[PBEsol] C15 yttrium dialuminide: mean atomic volume = 20 Å3/atom
[PBE] In4S3Se3 (R32), -3.6% biaxial strain in the (10-10) plane, other dimensions held (remark: without LO-TO splitting): top zone-centre optical mode = 310 cm⁻¹
[PET-MAD-S 1.6 (machine-learned potential)] rock-salt PbTe (Fm-3m): compression modulus = 38 GPa [experimental value: bulk modulus 38.9 GPa (NaCl-type, 298 K, X-ray diffraction)]
[PBEsol] TiIrSi (Pnma, no. 62), +1.2% uniaxial strain along [010]: cell parameter a = 6.185 Å, cell parameter along the b axis = 3.891 Å, lattice parameter c = 7.159 Å, ρ_calc = 10.34 g/cm^3, avg. NN distance rNN = 2.471 Å, smallest first-neighbour distance of silicon = 2.373 Å
[r2SCAN+D3(BJ)-ATM] ordered LiInSe0.5S1.5 (C2, no. 5): electron effective mass = 0.30 m_e
[PET-OMAD-S (machine-learned potential)] BaGe (barium monogermanide) (P6_3/mmc, no. 194), started as wurtzite: formation enthalpy = 0.2 eV atom⁻¹
[vdW-DF-cx] MoVS4 (P-6m2, no. 187): mean density of states in a window of roughly ±0.2 eV centred on EF = 0.315 states/eV per atom, degree of spin polarisation around EF = -36.87 %, largest local magnetic moment (spin contribution) = 0.770 Bohr magnetons
[PBEsol] InGaAl4N6 (Cm, no. 8): cell parameter a = 11.71 Å, cell parameter along the b axis = 3.185 Å, lattice parameter c = 7.563 Å, ρ_calc = 4.587 g/cm^3, avg. NN distance rNN = 1.914 Å, β (conventional cell) = 104.9 degrees
[PBE] NiO, sheet, +1.6% uniaxial strain in its plane, at right angles to a shortest lattice vector: avg. NN distance rNN = 1.925 Å, out-of-plane distance between the outermost atoms = 0.000 Å, smallest first-neighbour distance of oxygen = 1.925 Å, maximum distance from O to its first-shell neighbors = 1.925 Å, transverse in-plane strain ε_trans = -0.838 %
[optB88-vdW] ordered Sc0.5In0.5N (P4/mmm, no. 123), +1.5% uniaxial strain along [001] (remark: doubtful: the gap is so narrow that the bands may be inverted): electron effective mass = 0.07 m_e
[PBEsol] LiCo6In3Sb3 (P-6m2): mean atomic volume = 15 Å3/atom
[LDA] PbGeBiAs (R3m, no. 160): formation enthalpy = 0.1 eV atom⁻¹
[PBEsol] dhcp aluminum (P6_3/mmc, no. 194), +2% biaxial strain in the (0001) plane: ε⊥ (normal to the (0001) plane) = -1.460 %
[r2SCAN] BaPbZr2O6 (P4/mmm): cell parameter a = 4.185 Å, lattice parameter c = 8.364 Å, ρ_calc = 7.062 g/cm^3, avg. NN distance rNN = 2.260 Å
[HSEsol] TlGaSSe, ultrathin sheet: calculated band gap Eg = 1.1 eV
[PBEsol] Sn3Si7 (R3m): formation enthalpy = 0.1 eV atom⁻¹